Computed values

| Compound | Symmetry | System | Functional | Acceptor level (0/−) above Ev [eV] | Acceptor level (0/−) below Ec [eV] | Double acceptor level (−/2−) above Ev [eV] | Double acceptor level (−/2−) below Ec [eV] | Triple acceptor level (2−/3−) above Ev [eV] | Triple acceptor level (2−/3−) below Ec [eV] |
|---|---|---|---|---|---|---|---|---|---|
| Li3NbO4 | P2/c | Li on Nb's site | r2SCAN with HSE06 band edges | 1.80 | 3.68 | 2.17 | 3.31 | 2.80 | 2.68 |